Formula & Symmetry & Case & Method & Remark & Result \\
\hline
Ag$_5$SSe$_2$ & Imm2 & (100) surface, 10.9 Å thick layer & LDA & - & theoretical band gap 0.00 eV \\
Al$_5$CoNi$_2$Ru$_2$ & P4mm & neutral Co vacancy, calculated in a cell of 40 atoms & r2SCAN & - & N(E) within ~0.4 eV of E$_F$ 0.394 states/eV per atom; electron spin polarization in an energy window around E$_F$ 3.61 %; total magnetic moment per cell 1.142 Bohr magnetons; highest spin moment of any atom 0.793 Bohr magnetons \\
SnPtO4 & - & neutral Sn vacancy in a sheet, 36-atom cell & MS-B86bl & - & total magnetic moment per cell 4 Bohr magnetons; highest spin moment of any atom 0.379 Bohr magnetons \\
Ag$_3$Au$_4$La$_2$ & Fmmm & - & HSE06 & doubtful: it includes the strain energy of another functional's geometry & formation enthalpy -0.51 eV atom⁻¹ \\
CaO$_8$SrW$_2$ & P2 & - & LDA & - & cell volume per atom 12.7 A^3/atom \\
MoO$_6$W & Pm & - & rSCAN & - & theoretical largest gap near E$_F$ 1.780 eV; theoretical energy gap between occupied and unoccupied states 1.780 eV \\
CrPt$_2$Rh$_3$ & Cm & - & PET-OMat-S (machine-learned potential) & - & Hill shear modulus 98.37 GPa; Young's modulus (Voigt–Reuss–Hill average) 259.6 GPa; highest zone-center phonon frequency of the computed cell 250.0 cm^-1; Hill-averaged Poisson ratio 0.320; speed of sound (longitudinal, polycrystalline) 5.031 km s⁻¹; transverse elastic wave velocity in the polycrystal 2.591 km s⁻¹ \\
Au$_3$Cu$_2$In & Cmmm & - & r²SCAN+SOC & doubtful: it includes the strain energy of another functional's geometry & formation enthalpy -0.09 eV atom⁻¹ \\
Pt$_4$Rh & I4/m & (110) surface, 8.7 Å thick layer & SevenNet-l3i5 (machine-learned potential) & - & specific surface energy 1.33 J/m^2 \\
In7PAs6 & P1 & Sb substituting for As (site 2 of 6), 1 in 12 & MS1 & doubtful: it includes the strain energy of another functional's geometry & substitutional energy 0.41 eV \\
Ta2W3Mo2 & C2/m & neutral W vacancy (next to 2 Mo, 4 Ta and 2 W), 28-atom cell, from the pure elements & PET-OMat-S (machine-learned potential) & - & E$_f$ 3.56 eV \\
Hg$_3$Se$_4$Zn & I$\bar{4}$2m & (100) surface, 9.0 Å thick layer & r2SCAN & - & ionization potential 6.15 eV \\
Pt$_2$Si$_2$TiZr & Pmc2$_1$ & (010) surface, 7.4 Å thick layer & HSE06 & - & electron work function 3.93 eV \\
Cd$_5$PbSe$_2$Sn$_4$Te$_8$ & Amm2 & - & mBEEF & - & N(E) within ~0.4 eV of E$_F$ 0.177 states/eV per atom \\
MnNi$_2$ & I4$_1$/amd & (001) surface, 5.4 Å thick layer & HSEsol & - & theoretical band gap 0.00 eV \\
GeN$_8$Si$_2$Sn$_3$ & Cm & - & HSE06 & - & average distance between Ge and its 4 nearest neighbours 1.990 Å; average distance between Si and its 4 nearest neighbours 1.886 Å \\
CaN$_2$Si & Pna2$_1$ & Ge replacing N (site 2 of 2), 1 of 16 replaced & BLYP & doubtful: it includes the strain energy of another functional's geometry & substitutional energy 5.29 eV \\
β-Ti3Au & Pm-3n & Pb substituting for Au, 1 in 8 & MACE-MPA-0 (machine-learned potential) & - & substitutional energy 1.21 eV \\
Sc3IrRhCu & C2/m & - & r2SCAN & - & cell volume per atom 16.8 A^3/atom \\
BaGa & I4/mmm & - & r²SCAN+D4+SOC & - & theoretical band gap 0.00 eV \\
S$_5$Sc$_6$ & C2/m & (110) surface, 5.2 Å thick layer & HSE06 & - & theoretical band gap 0.00 eV \\
keatite (O$_2$Si) & - & Ir replacing Si (site 1 of 2), 1 of 12 replaced & r²SCAN+rVV10 & doubtful & substitutional energy 9.29 eV \\
Ca2Rh & Fm-3m & Pt substituting for Rh, 1 in 16 & PBEsol & - & substitutional energy -1.54 eV \\
HfPd$_2$Te$_6$ & P$\bar{3}$m1 & - & r2SCAN & - & N(E) within ~0.4 eV of E$_F$ 0.468 states/eV per atom \\